First-principles data

wurtzite ZnO, K on Zn's site, charge 0, spin 1/2, about Cs symmetry / PBEsol on HSE06 geometries (remark: another electronic state than HSE06's) / combined contribution of all potassium atoms to the net spin magnetisation 0.01 electrons / combined contribution of all oxygen atoms to the net spin magnetisation 0.83 electrons / combined contribution of all zinc atoms to the net spin magnetisation 0.16 electrons